PET-OMat-S (machine-learned potential) run on Cu4TiTe4 (space group I-42m) finished: E_f = -0.3 eV atom⁻¹
PBEsol run on Rh7Al (space group Fm-3m) finished: VRH Poisson's ratio = 0.265, polycrystalline longitudinal elastic wave velocity v_l = 6.436 km/s, isotropic aggregate V_S = 3.640 km/s, elastic-constant Debye temperature T_D = 506.6 K
PBEsol run on Rb2SCl4IBr (space group I4mm, #107) (remark: without LO-TO splitting) finished: highest optical phonon frequency at Γ = 331 cm-1
LAK run on TaGe2 (space group Fddd, #70) (remark: doubtful: it includes the strain energy of another functional's geometry) finished: E_f = 0.0 eV atom⁻¹
HSE12s run on ZrTa3Ge4Te4 (space group I4mm, #107) finished: electronic density of states near the Fermi level (within about 0.4 eV) = 0.340 states/eV per atom
r2SCAN run on ordered Cd0.5Hg0.5Se (space group Cm, #8), (001)-plane biaxial strain: +1.5%, cell clamped out of plane finished: E_strained − E_unstrained = 4.350 meV atom⁻¹, avg. in-plane stress (+ = tension) = 1.540 GPa
HSE06 run on MnCdTe2 (space group P-4m2) finished: magnetization M = 1.2 μB per atom
PBEsol+D3(BJ) run on CsLiSnBr4Cl2 (space group C2, #5) finished: E_f = -1.5 eV atom⁻¹
Stillinger-Weber (force field) run on Cd3Zn3S2Se4 (space group P3m1, #156), -1.6% [1-100] uniaxial strain finished: volume per atom = 24 Å^3/atom
HISS+SOC run on Ba8P4SO (space group C2/m, #12) finished: volume per atom = 35 Å^3/atom
LDA run on NiGe2 (space group Pnnm, #58) finished: electronic density of states near the Fermi level (within about 0.2 eV) = 0.365 states/eV per atom
PBEsol run on zinc-blende GaBi (space group F-43m) finished: volume per atom = 32 Å^3/atom
LDA run on MnPdNi2 (space group P4/mmm, #123) finished: magnetization M = 1.0 μB per atom
r2SCAN run on CdAs2 (space group I4122, #98), -3% equibiaxial strain in (110) finished: calculated energy gap = 0.7 eV [lab value: unstrained CdAs2 (I4122): band gap 1.0 eV (298 K)]
r2SCAN run on Cs4SnPb3Sb4 (space group P3m1, #156) finished: volume per atom = 43 Å^3/atom
r2SCAN run on CoMo3 (space group C2/m, #12) finished: unit cell dimension a = 5.355 Å, unit cell dimension b = 8.621 Å, c lattice constant = 3.140 Å, crystal density = 9.803 g/cc, mean NN distance = 2.646 Å, Co–neighbour distance averaged over the 8 closest atoms = 2.688 Å
r2SCAN run on MgCd2SeSTe (space group Cm), +2% biaxial strain in the (001) plane finished: volume per atom = 29 Å^3/atom
PBEsol run on Zn3Hg2Te5 (space group R3m) finished: lowest Γ-point phonon frequency excluding acoustic modes (imaginary reported as negative) = 18.71 cm-1
LDA run on InGa2AlSb4 (space group I-4) finished: lowest Γ-point phonon frequency excluding acoustic modes (imaginary reported as negative) = 50.26 cm-1
HSE06 run on Heusler HfAu2In finished: calculated energy gap = 0.0 eV
MACE-MPA-0 (machine-learned potential) run on BeCd2Zn5S8 (space group R3m, #160) finished: volume per atom = 21 Å^3/atom
r2SCAN+SOC run on YHfIn2 (space group P4/mmm, #123) finished: E_f = -0.3 eV atom⁻¹
SevenNet-0+D3(BJ) (machine-learned potential) run on LiSr2PO (space group P4/mmm) finished: C44 = 27.51 GPa, VRH Poisson's ratio = 0.285, polycrystalline longitudinal elastic wave velocity v_l = 5.129 km/s, isotropic aggregate V_S = 2.811 km/s, elastic-constant Debye temperature T_D = 342.3 K
HSE06 run on BeMn4Se2Te3 (space group Cm, #8), constrained to the BeCd4Se2Te3 lattice finished: magnetization M = 2.0 μB per atom